- bare Rh(111) surface, O atom (in CO; bonded to C) of the adsorbed product of the step Ni(CO)4 → Ni(CO)3* + CO*, surface coverage 1.01 nm⁻²: RPBE ΔSCF on r2SCAN+rVV10 geometries (remark: not checked against measurements; the product may have lower forms) BE(O 1s) + Φ(adsorbate-free surface) − BE(O 1s, O bonded to C in Ni(CO)4 gas) -4.77 eV
- amorphous In-Ga-Zn oxide (In:Ga:Zn = 1:3:2), O atom (neighbours Ga at 1.84 Å (which has 3 O), Zn at 1.94 Å (4 O), Ga at 2.17 Å (5 O), In at 2.28 Å (5 O); 2.93 Å from the defect) at interstitial H (charge -1; as H on metal; nearest metals Ga at 1.6 Å, Zn at 1.8 Å, Ga at 3.1 Å, In at 3.2 Å and Ga at 3.3 Å): HSE06 ΔSCF on r2SCAN geometries (remark: not checked against measurements; a learned potential made the glass; usually not the lowest form at this charge; without the cell's charged background, about 0.2 eV higher per unit of positive charge) O 1s core-level binding energy shift relative to the O average in the defect-free film -0.05 eV
- a-HfO2 (6.7 OH/nm²), O atom (bonded to C and Ti) of intact adsorbed Ti(OMe)4, surface coverage 0.84 nm⁻²: PBEsol ΔSCF on r2SCAN+rVV10 geometries (remark: not checked against measurements; one small patch, and a learned potential made the glass; a bond of the surface opens) core-level O 1s binding-energy shift (relative to O bonded to C and Ti in gaseous Ti(OMe)4) -0.52 eV
- SiO2 layer on the (110) surface of silicon, O atom (bonded to 1 P at 1.61 Å and 1 Si at 1.63 Å with an angle of 153°; bonded to the added P; 1.8 Å into the amorphous SiO2 from the interface) at a Si dangling bond (backed by two O and one Si) with P in place of the Si (charge 0; 1.5 Å into the amorphous SiO2 from the interface) in a stack: PBEsol ΔSCF on HSE06 geometries (remark: atoms' shifts narrowly missed their lab check; one small model of the interface) O 1s binding energy shift with respect to the same atom without the defect 0.14 eV, O 1s chemical shift due to initial-state effects, relative to the same atom in the defect-free system 0.50 eV, core-hole screening contribution to the O 1s shift with respect to the same atom in the absence of the defect -0.36 eV
- amorphous SiO2 with an amorphous Al2O3 overlayer, O atom (bonded to 3 Al at 1.80 to 2.09 Å; 3.9 Å from the defect's centre; 2.7 Å into the amorphous Al2O3 from the interface) at interstitial H (charge +1; 0.1 Å into the amorphous Al2O3 from the interface) in a stack: r2SCAN ΔSCF on HSE06 geometries (remark: atoms' shifts narrowly missed their lab check; one small model of the interface; includes a wider rearrangement of the stack) O 1s binding energy shift relative to the average inside the defect-free amorphous Al2O3 0.59 eV
- non-crystalline In–Ga–Zn oxide with [In]:[Ga]:[Zn] = 1:4:1, O atom (neighbours Ga at 1.92 Å (which has 5 O), Ga at 1.95 Å (3 O), Zn at 2.04 Å (4 O), Ga at 2.14 Å (6 O); 2.47 Å from the defect) at an O vacancy holding two H (charge 0; as two H on metals; the missing O was bonded to 1 In, 1 Ga and 1 Zn; nearest metals Ga at 1.7 Å, Zn at 2.1 Å, In at 2.3 Å, Ga at 3.3 Å and Ga at 3.7 Å): r2SCAN ΔSCF (remark: not checked against measurements; a learned potential made the glass) O 1s core-level binding energy shift relative to the O average in the defect-free film 0.51 eV
- amorphous Al2O3 with 7.2 OH per nm², O atom (bonded to S) of intact adsorbed MeSO3H, coverage 0.90 per nm²: r2SCAN ΔSCF on r2SCAN+rVV10 geometries (remark: not checked against measurements; one small patch, and a learned potential made the glass; the surface is metastable, as it has a lower form; at best metastable, as a reacted form is lower) core-level O 1s binding-energy shift (relative to O bonded to S in gaseous MeSO3H, 1.43 Å from its heavy neighbour) -0.78 eV, initial-state part of the O 1s shift (relative to O bonded to S in gaseous MeSO3H, 1.43 Å from its heavy neighbour) 0.11 eV, final-state (screening) part of the O 1s shift (relative to O bonded to S in gaseous MeSO3H, 1.43 Å from its heavy neighbour) -0.89 eV
- amorphous In-Ga-Zn oxide (In:Ga:Zn = 2:1:3), O atom (neighbours Zn at 1.90 Å (which has 4 O), Zn at 1.92 Å (4 O), Zn at 1.99 Å (4 O), In at 2.19 Å (5 O)), defect-free, quenched sample 7: r2SCAN ΔSCF (remark: not checked against measurements; a learned potential made the glass) O 1s core-level binding energy shift relative to the O average in the defect-free film 0.23 eV
- beta-gallium oxide, (H_i + Ca_Ga) complex, charge 0, on the Ga site with 6 O at 1.94 to 2.07 Å, atom: O with 2 Ga at 1.79 to 1.80 Å and 1 Ca at 2.15 Å, 2.2 Å from the defect: PBEsol ΔSCF on r2SCAN geometries (remark: such values missed their lab check) O 1s binding energy shift with respect to the corresponding site in the pristine bulk -0.69 eV, ΔE_B(O 1s) relative to the perfect-crystal O site average -0.58 eV
- Ga-Zn-O in the amorphous phase (Ga:Zn at. ratio 1:5), O atom (neighbours Ga at 1.97 Å (which has 4 O), Zn at 1.98 Å (3 O), Zn at 1.99 Å (4 O), Zn at 2.09 Å (3 O); 2.62 Å from the defect) at an O vacancy holding one H (charge +1; as H on metal; the missing O was bonded to 1 Ga and 3 Zn; nearest metals Ga at 1.8 Å, Zn at 2.0 Å, Zn at 2.5 Å, Zn at 2.7 Å and Ga at 3.2 Å): LAK ΔSCF on r2SCAN geometries (remark: not checked against measurements; a learned potential made the glass; without the cell's charged background, about 0.2 eV higher per unit of positive charge) O 1s core-level binding energy shift relative to the O average in the defect-free film 0.86 eV
- bare bixbyite In2O3(111), O atom (bonded to C, and to In of the surface; accepting an H bond from O) of intact adsorbed acetylacetone (enol), coverage 0.56 per nm²: HSE06 ΔSCF on r2SCAN+rVV10 geometries (remark: not checked against measurements; at best metastable, as a reacted form is lower) O 1s core-electron binding energy (CEBE) shift referenced to O attached to C in an isolated Hacac molecule -1.04 eV
- bare W(110) surface, O atom (in OH; bonded to H, and to 3 W of the surface) of the adsorbed product of the step H2O → OH* + H* (H2O dissociates at a bond to H), surface coverage 0.88 nm⁻²: PBEsol ΔSCF on r2SCAN+rVV10 geometries (remark: not checked against measurements; the product may have lower forms) XPS chemical shift of O 1s vs. O bonded to 2 H in H2O(g) (adsorbate-free surface work function added) -2.19 eV
- amorphous InGaZnO4 with an amorphous HfO2 overlayer, O atom (bonded to 1 O at 1.46 Å and 2 Hf at 2.25 to 2.29 Å; bonded to the added O; 1.9 Å into the amorphous HfO2 from the interface) at interstitial O (charge 0; 0.5 Å into the amorphous HfO2 from the interface) in a stack: HSE06 ΔSCF (remark: atoms' shifts narrowly missed their lab check; one small model of the interface) O 1s binding energy shift with respect to the same atom without the defect 2.55 eV
- low-cristobalite SiO2 (101) facet terminated by single silanols at 4.9/nm², O atom (in C4H10InO3; bonded to 2 O) of the adsorbed product of the step O-InEt2* + O3 → O-InEt(OOOEt)* (earlier: InEt3 binds at O-H and loses Et as C2H6), surface coverage 0.61 nm⁻²: r2SCAN ΔSCF on r2SCAN+rVV10 geometries (remark: not checked against measurements; the product may have lower forms) ΔE_B(O 1s) vs. gaseous O3 (O bonded to 2 O) -7.00 eV, initial-state part of the O 1s shift (relative to O bonded to 2 O in gaseous O3) -4.75 eV, ΔBE_fs(O 1s) relative to O bonded to 2 O in gas-phase O3 -2.25 eV
- non-crystalline In–Ga–Zn oxide with [In]:[Ga]:[Zn] = 1:2:1, O atom (neighbours Zn at 1.92 Å (which has 4 O), Ga at 1.99 Å (5 O), Ga at 2.09 Å (6 O), In at 2.18 Å (6 O)), pristine structure from quench run 8: r2SCAN ΔSCF (remark: not checked against measurements; a learned potential made the glass) O 1s core-level binding energy shift relative to the O average in the defect-free film -0.27 eV
- clean bixbyite Y2O3(111) surface, O atom (in CHO2; bonded to C, and to Y of the surface) of reacted HCOOH (split into CHO2 (on Y) and H (on O)), surface coverage 0.52 nm⁻²: r2SCAN ΔSCF on r2SCAN+rVV10 geometries (remark: not checked against measurements; other products may be lower; less sure, as electrons probably drifted into a level that the hole pulls down) O 1s binding energy minus that of O bonded to C in gaseous HCOOH -1.77 eV, final-state contribution to the O 1s core-level shift relative to O bonded to C in gas-phase HCOOH -1.80 eV